Relaxed structures from a DFT study of these cases:
- MoO2Cl2 adsorbed on a full inhibitor layer of (dimethylamino)trimethylsilane (bound by SiMe3(NMe2) → SiC3H9* + C2H6N*; 1.2 per nm²) on W(110), with half a layer of O in threefold hollows (2×1)
- the reaction MoO2Cl2 → MoO2Cl* + Cl* at a full inhibitor layer of (dimethylamino)trimethylsilane (bound by SiMe3(NMe2) → SiC3H9* + C2H6N*; 1.2 per nm²) on W(110), with half a layer of O in threefold hollows (2×1)
- MoO2Cl2 adsorbed on a full inhibitor layer of (dimethylamino)trimethylsilane (bound by SiMe3(NMe2) → SiC3H9* + C2H6N*; 1.2 per nm²), less one molecule per cell, on W(110), with half a layer of O in threefold hollows (2×1)
- the reaction MoO2Cl2 → MoO2Cl* + Cl* at a full inhibitor layer of (dimethylamino)trimethylsilane (bound by SiMe3(NMe2) → SiC3H9* + C2H6N*; 1.2 per nm²), less one molecule per cell, on W(110), with half a layer of O in threefold hollows (2×1)

They can include metastable forms and reference structures, such as a clean host or a free molecule. Learned potentials proposed many of the starting structures, and made any amorphous part.

A slab (C10Cl2H30MoN2O14Si2W96), relaxed in r2SCAN+rVV10 with the first 48 atoms held:
157
Lattice="13.7798 0 0 -3.9889 12.308 0 0 0 25" pbc="T T F"
W 4.714 0.513 6
W 11.604 0.513 6
W 0.363 1.538 6
W 7.253 1.538 6
W 2.901 2.564 6
W 9.791 2.564 6
W 5.439 3.59 6
W 12.329 3.59 6
W 1.088 4.615 6
W 7.978 4.615 6
W 3.626 5.641 6
W 10.516 5.641 6
W -0.725 6.667 6
W 6.165 6.667 6
W 1.813 7.692 6
W 8.703 7.692 6
W -2.538 8.718 6
W 4.351 8.718 6
W 0 9.744 6
W 6.89 9.744 6
W 2.538 10.77 6
W 9.428 10.77 6
W -1.813 11.795 6
W 5.077 11.795 6
W 0 0 8.235
W 6.89 0 8.235
W 2.538 1.026 8.235
W 9.428 1.026 8.235
W 5.077 2.051 8.235
W 11.967 2.051 8.235
W 0.725 3.077 8.235
W 7.615 3.077 8.235
W 3.264 4.103 8.235
W 10.154 4.103 8.235
W -1.088 5.128 8.235
W 5.802 5.128 8.235
W 1.45 6.154 8.235
W 8.34 6.154 8.235
W 3.989 7.18 8.235
W 10.879 7.18 8.235
W -0.363 8.205 8.235
W 6.527 8.205 8.235
W 2.176 9.231 8.235
W 9.066 9.231 8.235
W -2.176 10.257 8.235
W 4.714 10.257 8.235
W 0.363 11.282 8.235
W 7.253 11.282 8.235
W 11.59 0.529 10.44
W 1.076 4.617 10.442
W -0.735 6.667 10.44
W 4.693 0.516 10.458
W 0.363 1.545 10.488
W 7.234 1.552 10.502
W 2.899 2.555 10.478
W 9.772 2.569 10.456
W 5.432 3.584 10.485
W 12.319 3.597 10.492
W 7.961 4.623 10.467
W 10.496 5.645 10.498
W 3.609 5.651 10.487
W 6.154 6.676 10.487
W 1.816 7.697 10.497
W 8.678 7.686 10.512
W -2.567 8.718 10.463
W 4.348 8.718 10.482
W -0.024 9.748 10.481
W 6.899 9.761 10.486
W 2.53 10.776 10.461
W 9.428 10.775 10.464
W -1.82 11.791 10.496
W 5.07 11.804 10.497
W 6.751 0.049 12.633
W 13.665 0.082 12.624
W 3.124 4.181 12.607
W 1.33 6.207 12.646
W -0.465 8.235 12.623
W 9.467 1.022 12.706
W 11.847 2.1 12.655
W 7.616 3.027 12.685
W 0.75 3.057 12.691
W 10.039 4.138 12.66
W 5.79 5.016 12.673
W -1.026 5.117 12.692
W 10.891 7.141 12.664
W 6.455 8.243 12.693
W 2.216 9.178 12.703
W -2.27 10.279 12.743
W 4.584 10.33 12.665
W 0.398 11.226 12.669
W 7.263 11.269 12.667
W 2.593 1.007 12.78
W 4.998 2.031 12.772
W 8.177 6.122 12.822
W 4.03 7.207 12.792
W 9.115 9.264 12.759
O -0.915 3.387 13.844
O 4.184 5.402 13.834
O 11.123 5.43 13.831
O 9.319 7.538 13.834
O 0.589 9.539 13.837
O 5.637 11.606 13.848
O 0.916 1.397 13.866
O 6.056 3.401 13.91
O 7.46 9.634 13.881
O -1.192 11.535 13.892
O 7.97 1.361 14.145
O 2.355 7.413 14.144
O 5.371 7.768 14.371
N 3.819 1.662 14.531
N 10.302 9.992 14.496
H 2.66 3.444 14.73
H 9.092 11.761 14.678
H -2.407 8.226 15.049
H 0.866 12.176 15.067
C 3.303 2.773 15.326
Mo 6.593 6.579 15.338
C 9.751 11.097 15.278
Cl 8.627 5.339 15.365
C 4.341 0.71 15.53
C -2.893 9.087 15.506
H 10.761 1.017 15.675
H 4.121 3.368 15.743
H -0.361 7.363 15.714
H -3.234 11.711 15.713
Si 8.286 1.321 15.845
H 10.345 2.738 15.794
Si 2.115 7.375 15.858
H 3.713 9.255 15.924
H 1.525 4.976 16.004
H 2.985 11.53 16.032
H 3.523 0.319 16.144
C 10.078 1.735 16.136
H 2.656 2.41 16.132
H 6.549 3.11 16.091
O 5.657 5.433 16.112
H 0.219 8.986 16.117
H -2.134 9.631 16.079
H 9.09 10.714 16.064
H 4.72 11.215 16.131
H 5.055 1.227 16.175
H 3.274 5.234 16.247
H 10.105 8.723 16.179
C 0.39 7.924 16.278
C 2.281 5.63 16.447
C 3.932 11.906 16.428
C 3.382 8.488 16.624
C 7.214 2.55 16.747
Cl 7.343 8.185 16.817
H 4.267 7.937 16.945
H 10.246 1.706 17.219
H 7.84 3.28 17.264
H 0.233 7.697 17.338
H 6.609 2.042 17.503
H 2.125 5.63 17.53
H 2.961 8.992 17.498
H 3.859 11.896 17.52

A slab (C10Cl2H30MoN2O14Si2W96), relaxed in r2SCAN+rVV10 with the first 48 atoms held:
157
Lattice="13.7798 0 0 -3.9889 12.308 0 0 0 25" pbc="T T F"
W 4.714 0.513 6
W 11.604 0.513 6
W 0.363 1.538 6
W 7.253 1.538 6
W 2.901 2.564 6
W 9.791 2.564 6
W 5.439 3.59 6
W 12.329 3.59 6
W 1.088 4.615 6
W 7.978 4.615 6
W 3.626 5.641 6
W 10.516 5.641 6
W -0.725 6.667 6
W 6.165 6.667 6
W 1.813 7.692 6
W 8.703 7.692 6
W -2.538 8.718 6
W 4.351 8.718 6
W 0 9.744 6
W 6.89 9.744 6
W 2.538 10.77 6
W 9.428 10.77 6
W -1.813 11.795 6
W 5.077 11.795 6
W 0 0 8.235
W 6.89 0 8.235
W 2.538 1.026 8.235
W 9.428 1.026 8.235
W 5.077 2.051 8.235
W 11.967 2.051 8.235
W 0.725 3.077 8.235
W 7.615 3.077 8.235
W 3.264 4.103 8.235
W 10.154 4.103 8.235
W -1.088 5.128 8.235
W 5.802 5.128 8.235
W 1.45 6.154 8.235
W 8.34 6.154 8.235
W 3.989 7.18 8.235
W 10.879 7.18 8.235
W -0.363 8.205 8.235
W 6.527 8.205 8.235
W 2.176 9.231 8.235
W 9.066 9.231 8.235
W -2.176 10.257 8.235
W 4.714 10.257 8.235
W 0.363 11.282 8.235
W 7.253 11.282 8.235
W 6.15 6.676 10.444
W 4.336 8.726 10.448
W 4.69 0.523 10.462
W 11.589 0.513 10.453
W 0.368 1.543 10.495
W 7.232 1.553 10.503
W 2.903 2.57 10.485
W 9.769 2.566 10.45
W 5.435 3.596 10.503
W 12.322 3.586 10.492
W 1.072 4.628 10.47
W 7.962 4.616 10.451
W 10.512 5.636 10.492
W 3.608 5.661 10.496
W -0.732 6.663 10.463
W 1.81 7.7 10.508
W 8.688 7.687 10.485
W -2.564 8.714 10.464
W 6.891 9.747 10.49
W -0.025 9.751 10.49
W 2.523 10.784 10.457
W 9.43 10.761 10.483
W -1.824 11.792 10.5
W 5.067 11.802 10.495
W 6.748 0.065 12.627
W 13.664 0.074 12.639
W 11.797 2.082 12.619
W 3.123 4.185 12.642
W 8.214 6.212 12.638
W -0.462 8.255 12.628
W 6.419 8.267 12.642
W 9.454 1.015 12.715
W 0.746 3.043 12.683
W 7.625 3.057 12.702
W 10.034 4.14 12.663
W -1.064 5.139 12.742
W 5.84 5.094 12.688
W 1.338 6.165 12.736
W 10.885 7.139 12.678
W 4.045 7.181 12.69
W 2.208 9.186 12.685
W 4.592 10.296 12.652
W 0.395 11.245 12.675
W 7.266 11.258 12.69
W 2.6 1.023 12.781
W 5.005 2.054 12.79
W 9.119 9.221 12.794
W -2.274 10.259 12.763
O 4.234 5.479 13.836
O 0.588 9.549 13.841
O 5.617 11.584 13.846
O 0.923 1.386 13.866
O 6.048 3.461 13.913
O 11.041 5.435 13.852
O 9.255 7.414 13.869
O 7.409 9.571 13.87
O -1.198 11.553 13.897
O -0.867 3.32 14.016
O 7.918 1.306 14.136
O 2.597 7.597 14.155
N 3.786 1.745 14.535
N 10.31 9.933 14.527
H 2.625 3.547 14.709
H 9.136 11.726 14.718
Cl 0.062 5.897 14.946
H -2.413 8.147 15.058
H 0.811 12.27 15.125
C 3.277 2.875 15.306
C 9.788 11.053 15.311
H 10.547 1.626 15.523
C -2.871 9.022 15.522
H 4.563 9.717 15.527
C 4.279 0.811 15.561
H 4.093 3.473 15.722
H 5.398 8.167 15.677
H 2.877 11.421 15.702
H -3.183 11.656 15.735
Si 8.141 1.243 15.848
Si 2.948 7.794 15.832
Mo -0.824 3.286 15.984
C 4.539 8.747 16.025
H 2.628 2.528 16.119
H 8.154 3.682 16.137
H -2.086 9.553 16.073
H 9.133 10.696 16.114
H 10.269 0.008 16.152
H 3.446 0.436 16.166
C 9.943 1.045 16.22
H 4.977 1.343 16.213
H 10.143 8.673 16.222
H 1.361 9.677 16.18
O 12.932 1.624 16.269
H 6.506 3.083 16.31
H 2.494 5.395 16.313
O 11.449 3.876 16.448
H 4.223 5.765 16.37
C 7.549 2.862 16.535
C 3.242 12.06 16.512
C 3.228 6.138 16.616
H 0.606 8.136 16.578
C 1.537 8.701 16.631
H 4.682 8.927 17.098
H 3.939 11.462 17.102
H 6.384 0.004 17.15
H 10.162 1.427 17.221
H 7.682 2.852 17.621
Cl 0.643 3.962 17.607
H 3.154 6.244 17.703
H 1.783 8.85 17.687

A slab (C10Cl2H30MoN2O14Si2W96), relaxed in r2SCAN+rVV10 with the first 48 atoms held:
157
Lattice="13.7798 0 0 -3.9889 12.308 0 0 0 25" pbc="T T F"
W 4.714 0.513 6
W 11.604 0.513 6
W 0.363 1.538 6
W 7.253 1.538 6
W 2.901 2.564 6
W 9.791 2.564 6
W 5.439 3.59 6
W 12.329 3.59 6
W 1.088 4.615 6
W 7.978 4.615 6
W 3.626 5.641 6
W 10.516 5.641 6
W -0.725 6.667 6
W 6.165 6.667 6
W 1.813 7.692 6
W 8.703 7.692 6
W -2.538 8.718 6
W 4.351 8.718 6
W 0 9.744 6
W 6.89 9.744 6
W 2.538 10.77 6
W 9.428 10.77 6
W -1.813 11.795 6
W 5.077 11.795 6
W 0 0 8.235
W 6.89 0 8.235
W 2.538 1.026 8.235
W 9.428 1.026 8.235
W 5.077 2.051 8.235
W 11.967 2.051 8.235
W 0.725 3.077 8.235
W 7.615 3.077 8.235
W 3.264 4.103 8.235
W 10.154 4.103 8.235
W -1.088 5.128 8.235
W 5.802 5.128 8.235
W 1.45 6.154 8.235
W 8.34 6.154 8.235
W 3.989 7.18 8.235
W 10.879 7.18 8.235
W -0.363 8.205 8.235
W 6.527 8.205 8.235
W 2.176 9.231 8.235
W 9.066 9.231 8.235
W -2.176 10.257 8.235
W 4.714 10.257 8.235
W 0.363 11.282 8.235
W 7.253 11.282 8.235
W 11.585 0.53 10.45
W 1.074 4.616 10.436
W -0.741 6.669 10.435
W 6.15 6.659 10.447
W 4.695 0.525 10.459
W 0.363 1.54 10.489
W 7.235 1.544 10.502
W 2.901 2.559 10.476
W 9.765 2.566 10.468
W 5.445 3.593 10.507
W 12.314 3.596 10.488
W 7.97 4.619 10.492
W 3.608 5.649 10.478
W 10.489 5.646 10.512
W 1.81 7.697 10.485
W 8.685 7.696 10.498
W -2.568 8.72 10.463
W 4.333 8.73 10.481
W -0.022 9.754 10.483
W 6.898 9.779 10.467
W 2.531 10.779 10.47
W 9.429 10.772 10.469
W -1.823 11.795 10.493
W 5.062 11.802 10.521
W 6.762 0.052 12.627
W 13.659 0.068 12.637
W 3.117 4.184 12.599
W 1.318 6.224 12.629
W -0.479 8.233 12.627
W 6.442 8.231 12.576
W 9.461 0.99 12.719
W 11.837 2.101 12.662
W 0.755 3.058 12.685
W 10.095 4.113 12.687
W -1.029 5.115 12.68
W 5.764 5.09 12.686
W 10.895 7.141 12.679
W 2.151 9.189 12.69
W -2.276 10.288 12.733
W 4.541 10.275 12.746
W 0.388 11.243 12.669
W 7.256 11.231 12.679
W 2.597 1.02 12.779
W 4.988 2.056 12.784
W 7.597 3.054 12.762
W 8.168 6.253 12.792
W 3.965 7.186 12.758
W 9.13 9.233 12.795
O -0.888 3.381 13.845
O 4.163 5.437 13.842
O 0.548 9.553 13.848
O 0.912 1.395 13.859
O 5.981 3.456 13.916
O 11.182 5.471 13.851
O 9.327 7.49 13.947
O 7.462 9.557 13.912
O -1.206 11.547 13.887
O 5.657 11.598 13.876
O 2.357 7.43 14.142
O 5.116 8.43 14.124
O 7.957 1.348 14.165
N 3.811 1.663 14.54
N 10.321 10.004 14.497
H 2.669 3.447 14.749
Cl 8.672 4.456 14.655
H 9.091 11.761 14.678
H -2.347 8.263 15.049
Mo 6.782 7.507 15.058
H 0.858 12.171 15.055
C 3.287 2.759 15.347
C 9.788 11.127 15.271
C 4.335 0.701 15.528
C -2.774 9.159 15.498
O 5.975 6.164 15.648
H -0.326 7.233 15.695
H -3.185 11.759 15.653
H 10.684 0.778 15.789
H 4.101 3.337 15.794
Si 8.254 1.286 15.87
H 10.437 2.532 15.878
Si 2.145 7.352 15.856
H -1.956 9.734 15.944
H 1.71 4.919 16.047
H 3.462 9.416 16.036
H 2.849 11.557 16.029
H 3.519 0.302 16.141
H 2.623 2.384 16.135
H 6.499 3.067 16.114
H 0.19 8.873 16.117
H 9.165 10.76 16.093
H 4.574 11.178 16.115
H 5.052 1.209 16.178
C 10.062 1.565 16.218
H 3.443 5.3 16.244
C 0.396 7.816 16.273
H 10.302 8.853 16.275
C 3.81 11.889 16.428
C 2.429 5.629 16.46
C 3.352 8.514 16.633
H 4.339 8.061 16.746
C 7.218 2.563 16.76
Cl 7.786 8.504 16.899
H 7.855 3.336 17.195
H 10.187 1.528 17.307
H 0.234 7.578 17.329
H 2.294 5.643 17.546
H 3.745 11.858 17.52
H 6.674 2.087 17.58
H 2.995 8.807 17.624

A slab (C10Cl2H30MoN2O14Si2W96), relaxed in r2SCAN+rVV10 with the first 48 atoms held:
157
Lattice="13.7798 0 0 -3.9889 12.308 0 0 0 25" pbc="T T F"
W 4.714 0.513 6
W 11.604 0.513 6
W 0.363 1.538 6
W 7.253 1.538 6
W 2.901 2.564 6
W 9.791 2.564 6
W 5.439 3.59 6
W 12.329 3.59 6
W 1.088 4.615 6
W 7.978 4.615 6
W 3.626 5.641 6
W 10.516 5.641 6
W -0.725 6.667 6
W 6.165 6.667 6
W 1.813 7.692 6
W 8.703 7.692 6
W -2.538 8.718 6
W 4.351 8.718 6
W 0 9.744 6
W 6.89 9.744 6
W 2.538 10.77 6
W 9.428 10.77 6
W -1.813 11.795 6
W 5.077 11.795 6
W 0 0 8.235
W 6.89 0 8.235
W 2.538 1.026 8.235
W 9.428 1.026 8.235
W 5.077 2.051 8.235
W 11.967 2.051 8.235
W 0.725 3.077 8.235
W 7.615 3.077 8.235
W 3.264 4.103 8.235
W 10.154 4.103 8.235
W -1.088 5.128 8.235
W 5.802 5.128 8.235
W 1.45 6.154 8.235
W 8.34 6.154 8.235
W 3.989 7.18 8.235
W 10.879 7.18 8.235
W -0.363 8.205 8.235
W 6.527 8.205 8.235
W 2.176 9.231 8.235
W 9.066 9.231 8.235
W -2.176 10.257 8.235
W 4.714 10.257 8.235
W 0.363 11.282 8.235
W 7.253 11.282 8.235
W 11.586 0.529 10.449
W 1.074 4.615 10.433
W -0.741 6.669 10.434
W 4.695 0.524 10.46
W 0.363 1.54 10.489
W 7.235 1.543 10.501
W 2.902 2.558 10.476
W 9.766 2.566 10.468
W 5.446 3.593 10.507
W 12.314 3.596 10.487
W 7.97 4.619 10.49
W 3.609 5.648 10.478
W 10.489 5.647 10.511
W 6.15 6.662 10.45
W 1.812 7.698 10.484
W 8.683 7.698 10.499
W -2.569 8.721 10.464
W 4.334 8.73 10.48
W -0.022 9.754 10.484
W 6.898 9.778 10.468
W 2.53 10.778 10.471
W 9.429 10.773 10.47
W -1.821 11.794 10.494
W 5.061 11.801 10.521
W 6.759 0.057 12.631
W 13.66 0.067 12.636
W 3.117 4.185 12.598
W 1.32 6.215 12.623
W -0.479 8.234 12.624
W 6.436 8.234 12.588
W 9.462 0.996 12.719
W 11.837 2.099 12.66
W 0.754 3.057 12.683
W 10.098 4.115 12.682
W -1.03 5.114 12.675
W 5.767 5.089 12.685
W 10.896 7.143 12.68
W 2.156 9.186 12.692
W -2.274 10.288 12.738
W 4.543 10.29 12.737
W 0.391 11.24 12.675
W 7.255 11.231 12.679
W 2.596 1.019 12.78
W 4.99 2.057 12.785
W 7.6 3.053 12.761
W 8.175 6.254 12.789
W 3.969 7.187 12.76
W 9.13 9.235 12.796
O -0.889 3.382 13.842
O 4.166 5.436 13.838
O 0.912 1.395 13.859
O 5.984 3.454 13.915
O 11.187 5.474 13.851
O 0.554 9.543 13.857
O 7.463 9.563 13.911
O -1.2 11.548 13.893
O 5.652 11.6 13.874
O 9.324 7.494 13.951
O 2.346 7.399 14.131
O 7.969 1.363 14.175
O 5.132 8.366 14.168
N 3.804 1.684 14.54
N 10.32 10.006 14.5
Cl 8.68 4.462 14.644
H 2.635 3.456 14.742
H 9.095 11.766 14.679
Mo 6.801 7.455 15.053
H -2.372 8.251 15.061
H 0.869 12.206 15.067
C 3.275 2.784 15.34
C 9.786 11.129 15.273
C 4.338 0.735 15.535
C -2.784 9.157 15.504
O 6.063 6.062 15.621
H -0.266 6.546 15.68
H -3.187 11.758 15.661
H 10.72 0.812 15.774
H 10.496 2.571 15.812
H 4.082 3.383 15.771
Si 2.098 7.338 15.838
Si 8.296 1.342 15.877
H -0.178 8.307 15.878
H -1.959 9.725 15.948
H 2.53 9.726 15.986
H 4.437 11.188 16.033
H 2.626 2.406 16.139
H 6.541 3.126 16.121
H 9.157 10.762 16.091
H 3.528 0.334 16.152
H 5.051 1.257 16.178
C 10.113 1.62 16.187
C 0.271 7.36 16.175
H 2.207 4.923 16.301
H 3.843 5.628 16.317
H 10.288 8.866 16.284
H 2.79 11.762 16.341
H 3.987 8.826 16.413
C 2.901 8.85 16.517
C 3.848 11.974 16.501
C 2.799 5.796 16.577
C 7.264 2.623 16.765
Cl 7.757 8.491 16.9
H 7.896 3.398 17.203
H 10.252 1.616 17.274
H 0.126 7.24 17.254
H 6.721 2.143 17.583
H 2.659 8.971 17.576
H 4.026 11.935 17.581
H 2.726 5.908 17.664

A slab (C5Cl2H15MoNO14SiW96), relaxed in r2SCAN+rVV10 with the first 48 atoms held:
135
Lattice="13.7798 0 0 -3.9889 12.308 0 0 0 25" pbc="T T F"
W 4.714 0.513 6
W 11.604 0.513 6
W 0.363 1.538 6
W 7.253 1.538 6
W 2.901 2.564 6
W 9.791 2.564 6
W 5.439 3.59 6
W 12.329 3.59 6
W 1.088 4.615 6
W 7.978 4.615 6
W 3.626 5.641 6
W 10.516 5.641 6
W -0.725 6.667 6
W 6.165 6.667 6
W 1.813 7.692 6
W 8.703 7.692 6
W -2.538 8.718 6
W 4.351 8.718 6
W 0 9.744 6
W 6.89 9.744 6
W 2.538 10.77 6
W 9.428 10.77 6
W -1.813 11.795 6
W 5.077 11.795 6
W 0 0 8.235
W 6.89 0 8.235
W 2.538 1.026 8.235
W 9.428 1.026 8.235
W 5.077 2.051 8.235
W 11.967 2.051 8.235
W 0.725 3.077 8.235
W 7.615 3.077 8.235
W 3.264 4.103 8.235
W 10.154 4.103 8.235
W -1.088 5.128 8.235
W 5.802 5.128 8.235
W 1.45 6.154 8.235
W 8.34 6.154 8.235
W 3.989 7.18 8.235
W 10.879 7.18 8.235
W -0.363 8.205 8.235
W 6.527 8.205 8.235
W 2.176 9.231 8.235
W 9.066 9.231 8.235
W -2.176 10.257 8.235
W 4.714 10.257 8.235
W 0.363 11.282 8.235
W 7.253 11.282 8.235
W 11.593 0.513 10.445
W 9.784 2.567 10.448
W 7.953 4.615 10.445
W -0.747 6.664 10.441
W 6.144 6.678 10.449
W 4.718 0.525 10.497
W 0.349 1.542 10.48
W 7.232 1.549 10.512
W 2.896 2.565 10.478
W 5.418 3.602 10.527
W 12.326 3.593 10.493
W 1.083 4.626 10.475
W 10.503 5.639 10.484
W 3.623 5.673 10.485
W 1.801 7.702 10.511
W 8.684 7.683 10.483
W -2.564 8.719 10.467
W 4.336 8.738 10.453
W -0.029 9.745 10.487
W 6.886 9.742 10.498
W 2.519 10.778 10.467
W 9.419 10.757 10.478
W -1.815 11.79 10.489
W 5.061 11.805 10.495
W 13.635 0.087 12.615
W 10.033 4.149 12.645
W 1.289 6.236 12.647
W 8.22 6.204 12.627
W -0.467 8.251 12.635
W 6.843 0.006 12.704
W 2.498 0.937 12.656
W 9.484 1.022 12.685
W 11.872 2.115 12.664
W 0.741 3.096 12.736
W 7.643 3.057 12.689
W 3.179 4.124 12.684
W -1.054 5.123 12.706
W 5.826 5.096 12.698
W 10.896 7.135 12.678
W 4.024 7.167 12.7
W 6.419 8.254 12.659
W 2.195 9.224 12.69
W 4.598 10.305 12.669
W 0.37 11.272 12.737
W 7.271 11.259 12.692
W 9.105 9.213 12.787
W -2.296 10.266 12.766
W 4.867 2.102 12.923
O 11.073 5.434 13.842
O 0.935 1.355 13.871
O 7.908 1.382 13.85
O -0.939 3.414 13.872
O 6.118 3.465 13.916
O 4.231 5.507 13.857
O 9.249 7.406 13.859
O 0.56 9.51 13.864
O 7.398 9.557 13.875
O -1.261 11.591 13.89
O 5.64 11.607 13.853
O 2.436 7.503 14.069
O 1.897 3.939 14.348
N 10.287 9.918 14.521
Cl 5.489 0.223 14.725
H 9.096 11.693 14.723
H -2.416 8.142 15.05
Mo 3.18 2.671 15.085
C 9.72 11.006 15.326
C -2.888 9.007 15.517
Si 2.436 7.604 15.813
H 3.079 10.003 15.833
H -3.271 11.596 15.8
O 4.274 3.566 15.966
H 0.991 5.598 15.982
H 0.026 7.084 15.968
H 4.889 7.452 16.006
H -2.117 9.549 16.076
H 1.344 9.828 16.127
H 9.038 10.604 16.083
H 10.126 8.644 16.208
H 4.168 5.864 16.288
C 0.949 6.63 16.34
C 2.32 9.386 16.322
Cl 2.622 0.947 16.508
C 4.037 6.931 16.454
H 0.89 6.603 17.432
H 2.514 9.435 17.398
H 4.069 7.125 17.531

A slab (C5Cl2H15MoNO14SiW96), relaxed in r2SCAN+rVV10 with the first 48 atoms held:
135
Lattice="13.7798 0 0 -3.9889 12.308 0 0 0 25" pbc="T T F"
W 4.714 0.513 6
W 11.604 0.513 6
W 0.363 1.538 6
W 7.253 1.538 6
W 2.901 2.564 6
W 9.791 2.564 6
W 5.439 3.59 6
W 12.329 3.59 6
W 1.088 4.615 6
W 7.978 4.615 6
W 3.626 5.641 6
W 10.516 5.641 6
W -0.725 6.667 6
W 6.165 6.667 6
W 1.813 7.692 6
W 8.703 7.692 6
W -2.538 8.718 6
W 4.351 8.718 6
W 0 9.744 6
W 6.89 9.744 6
W 2.538 10.77 6
W 9.428 10.77 6
W -1.813 11.795 6
W 5.077 11.795 6
W 0 0 8.235
W 6.89 0 8.235
W 2.538 1.026 8.235
W 9.428 1.026 8.235
W 5.077 2.051 8.235
W 11.967 2.051 8.235
W 0.725 3.077 8.235
W 7.615 3.077 8.235
W 3.264 4.103 8.235
W 10.154 4.103 8.235
W -1.088 5.128 8.235
W 5.802 5.128 8.235
W 1.45 6.154 8.235
W 8.34 6.154 8.235
W 3.989 7.18 8.235
W 10.879 7.18 8.235
W -0.363 8.205 8.235
W 6.527 8.205 8.235
W 2.176 9.231 8.235
W 9.066 9.231 8.235
W -2.176 10.257 8.235
W 4.714 10.257 8.235
W 0.363 11.282 8.235
W 7.253 11.282 8.235
W 11.591 0.509 10.441
W 9.774 2.567 10.449
W 7.955 4.623 10.439
W 4.712 0.504 10.473
W 0.356 1.545 10.48
W 7.238 1.548 10.504
W 2.889 2.576 10.478
W 5.425 3.605 10.51
W 12.314 3.595 10.49
W 1.072 4.63 10.453
W 10.5 5.645 10.486
W 3.608 5.657 10.501
W -0.749 6.676 10.452
W 6.142 6.676 10.46
W 1.805 7.701 10.511
W 8.681 7.69 10.49
W -2.567 8.722 10.472
W 4.335 8.721 10.46
W 6.88 9.741 10.5
W -0.028 9.754 10.498
W 2.529 10.774 10.476
W 9.428 10.762 10.479
W -1.82 11.8 10.495
W 5.053 11.8 10.51
W 13.659 0.096 12.625
W 10.037 4.169 12.646
W 8.211 6.201 12.643
W -0.49 8.248 12.644
W 2.557 1.023 12.735
W 9.473 1.006 12.695
W 5.029 2.053 12.693
W 11.834 2.092 12.655
W 0.672 3.092 12.667
W 7.664 3.089 12.671
W 3.096 4.124 12.704
W -1.067 5.129 12.711
W 5.821 5.078 12.714
W 1.307 6.16 12.651
W 4.018 7.133 12.719
W 10.887 7.149 12.692
W 6.416 8.253 12.675
W 2.192 9.177 12.679
W 4.615 10.261 12.674
W 0.345 11.235 12.702
W 7.279 11.268 12.684
W 9.118 9.229 12.799
W -2.289 10.277 12.779
W 2.75 12.303 12.802
O 0.899 1.434 13.836
O 0.577 9.535 13.849
O 5.66 11.59 13.838
O 7.986 1.494 13.917
O 3.453 2.505 13.887
O -0.96 3.402 13.854
O 11.051 5.442 13.853
O 4.214 5.451 13.878
O 9.236 7.415 13.869
O 7.405 9.562 13.873
O -1.207 11.643 13.918
O 6.074 3.387 13.986
O 2.404 7.433 14.069
N 10.31 9.938 14.54
H 9.152 11.736 14.73
Mo 6.084 1.53 15.133
H -2.433 8.141 15.073
C 9.789 11.058 15.331
Cl 3 11.585 15.274
C -2.884 9.019 15.538
H 1.166 5.163 15.799
Si 2.449 7.287 15.806
H -3.176 11.646 15.764
O 4.684 1.147 15.942
H 2.903 4.838 15.946
H 4.922 7.178 15.951
H 4.358 8.861 15.983
H -2.099 9.542 16.095
H 9.125 10.693 16.122
C 2.103 5.516 16.242
H 0.128 8.048 16.17
H 10.122 8.676 16.232
C 4.141 7.846 16.323
H 1.239 9.416 16.298
C 1.115 8.357 16.521
Cl 7.407 2.745 16.641
H 1.987 5.449 17.328
H 4.198 7.848 17.415
H 1.134 8.227 17.608
